Simulation summary

According to r²SCAN+rVV10, the (110) surface of K2S3 (space group Cmc21) has a surface energy of 0.30 J/m2.
According to r²SCAN+rVV10, Bi$_{2}$F$_{4}$O (010) (space group #15) has a surface energy of 0.54 J/m2.